Calculated properties

Formula; Case; Functional; Remark; Result
hydrolysis of the Si–O bond in the SiO2 cluster model SiF3-OSi(OH)3 by H2O in aqueous solution; 1 further explicit water, in pure water, associative path; ωB97M-V/SMD//B3LYP-D4; this method missed its lab check; "Gibbs energy of the fourth transition state relative to the separated reactants (Si-O breaks, 25 °C) 36.5 kJ/mol; Gibbs energy of the product complex relative to the separated reactants (25 °C) 26.2 kJ/mol"
the aqueous cleavage of the Ge-N bond of GeF3-NH2 (a cluster model of the oxidised surface of a nitride of Ge) by HF with H3O⁺; 3 further explicit waters, etchant at 1 mol/L, its parts already together, associative path; r2SCAN-D4/SMD//B3LYP-D4; this method missed its lab check; "Gibbs energy of the fourth transition state relative to the separated reactants (Ge-N breaks and H transfer, 25 °C) 0.9 kJ/mol; Gibbs energy of the product complex relative to the separated reactants (25 °C) -123.5 kJ/mol"
B-O bond-breaking reaction of water with the borosilicate glass model B(OH)F-OSi(OH)3 in aqueous solution (aided by H3PO4); 3 further explicit waters, etchant at 1 mol/L, associative path; r2SCAN-D4/SMD//B3LYP-D4; "this method missed its lab check; no saddle was found, so a constrained structure stands in for it"; Gibbs energy of the fourth transition state relative to the separated reactants (B-O breaks, 25 °C) 32.2 kJ/mol
NH3-assisted Si(NH2)F2-N(SiH3)2 + H2O reaction (aqueous Si–N cleavage, silicon nitride cluster model); 3 further explicit waters, etchant at 1 mol/L, associative path; ωB97M-V/C-PCM//B3LYP-D4; this method missed its lab check; "Gibbs energy of the fourth transition state relative to the separated reactants (Si-O forms, 25 °C) 6.1 kJ/mol; Gibbs energy of the fourth intermediate relative to the separated reactants (adduct, 25 °C) -17.7 kJ/mol; Gibbs energy of the fifth intermediate relative to the separated reactants (adduct, 25 °C) -27.6 kJ/mol; Gibbs energy of the sixth transition state relative to the separated reactants (H transfer, 25 °C) -1.7 kJ/mol; Gibbs energy of the sixth intermediate relative to the separated reactants (adduct, 25 °C) -14.2 kJ/mol; Gibbs energy of the seventh transition state relative to the separated reactants (Si-N breaks, 25 °C) -5.3 kJ/mol"
the aqueous cleavage of the Si-Si bond of SiF3-Si(OH)3 (a cluster model of silicon) by F⁻; 3 further explicit waters, etchant at 1 mol/L, associative path; LC-ωPBE-D3(BJ)/SMD//B3LYP-D4; this method missed its lab check; "Gibbs energy of the fourth transition state relative to the separated reactants (Si-O forms and H transfer, 25 °C) 83.1 kJ/mol; Gibbs energy of the fourth intermediate relative to the separated reactants (with the bond broken and a new group on the center, 25 °C) 45.6 kJ/mol; Gibbs energy of the fifth transition state relative to the separated reactants (2 H transfers, 25 °C) 48.5 kJ/mol; Gibbs energy of the product complex relative to the separated reactants (25 °C) -143.4 kJ/mol"
SiF3–OSi(OH)3 + H3O⁺(aq) (Si–O acid hydrolysis, SiO2 cluster model); 4 further explicit waters, etchant at 1 mol/L, associative path; r2SCAN-D4/SMD//B3LYP-D4; "this method missed its lab check; probably too high, as the hydronium must stay beside the bond"; "Gibbs energy of the fourth transition state relative to the separated reactants (Si-O breaks, 25 °C) 45.1 kJ/mol; Gibbs energy of the product complex relative to the separated reactants (25 °C) 30.1 kJ/mol"
Si-H bond of SiH2(NH2)-H, a model cluster for hydrogen-rich nitride or polysilazane, oxidized by aqueous HO2⁻; 3 further explicit waters, etchant at 1 mol/L, multistep oxidation; PBE0-D3(BJ)/SMD//B3LYP-D4; this method missed its lab check; "Gibbs energy of the fourth transition state relative to the separated reactants (H-O forms, Si-H breaks and O-O breaks, 25 °C) 40.8 kJ/mol; Gibbs energy of the product complex relative to the separated reactants (25 °C) -438.1 kJ/mol"
F⁻-induced Si–N bond scission in SiF3-NHSiH3 (a cluster representing silicon nitride) in water; 2 further explicit waters, etchant at 1 mol/L, associative path; ωB97M-V/C-PCM//B3LYP-D4; this method missed its lab check; "Gibbs energy of the fourth transition state relative to the separated reactants (Si-N breaks, 25 °C) -56.7 kJ/mol; Gibbs energy of the product complex relative to the separated reactants (25 °C) -71.8 kJ/mol"
the aqueous cleavage of the Si-N bond of Si(NH2)3-N(CH3)SiH3 (a cluster model of SiCN) by water; 3 further explicit waters, in pure water, associative path; r2SCAN-D4/SMD//B3LYP-D4; "this method missed its lab check; in ωB97M-V/SMD it lies below a neighboring minimum, so is no barrier from that side"; Gibbs energy of the fourth transition state relative to the separated reactants (H transfer, 25 °C) 9.0 kJ/mol
Si–O bond cleavage in SiF3-OGa(OH)2(H2O) (gallium silicate cluster model) by OH⁻ in aqueous solution; 3 further explicit waters, etchant at 1 mol/L, associative path; ωB97M-V/SMD//B3LYP-D4; "this method missed its lab check; the vibrations don't confirm a saddle; includes the metal's uptake of water; the metal may hold too few waters; forms with a further bridge, which can be much lower, were left out"; Gibbs energy of the fourth transition state relative to the separated reactants (Si-O breaks and H transfer, 25 °C) -37.1 kJ/mol
Zr–O bond cleavage in Zr(OH)3-OZr(OH)3 (a cluster model of ZrO2) by H2SO4 in aqueous solution; 3 further explicit waters, etchant at 1 mol/L, its parts already together, a path on which the metal first binds the new group; ωB97M-V/SMD//B3LYP-D4; "this method missed its lab check; includes the metal's uptake of water; the metal may hold too few waters; forms with a further bridge, which can be much lower, were left out"; Gibbs energy of the fourth transition state relative to the separated reactants (Zr-O breaks, 25 °C) -110.5 kJ/mol